Simulation summary

Formula & Space group & Case & Method & Result & experiment \\
\hline
Ni2Ga & Pnma & no spin & DFT-PBE & theoretical E_gap 0.00 eV & - \\
LiMnO2 (lithium manganese(III) oxide) & C2/c & - & r2SCAN+U & mass per unit volume 4.22 g/cm3 & LiMnO2 (orthorhombic, Pmmn): density 4.2 g/cm³ \\
NaTlCr2Cl6 & R3 & - & r2SCAN+rVV10 & ΔEf -1.52 eV/atom & - \\
WO3 (tungsten trioxide) & P63 & - & r2SCAN+D4 & ΔEf -2.28 eV/atom & WO3 (yellow, P21/c): formation enthalpy -840 kJ/mol (298 K) \\
Co2NiB & I-4 & - & DFT-r2SCAN & V/N 9.2 Å3/atom & - \\
CsMn(OH)4 & P-1 & - & r2SCAN+rVV10 & net magnetization 0.00 Bohr magnetons per atom & - \\
MgMnCl4 & Fdd2 & - & r2SCAN+U+rVV10 & maximum local magnetic moment 4.48 μ_B; magnetic polarization J 0.00 T; E(lowest non-FM order) − E(FM) -17 meV per magnetic atom & - \\
HgPdS2 & Pnnm & - & DFT-HSE06 & theoretical Eg (direct) 2.21 eV & - \\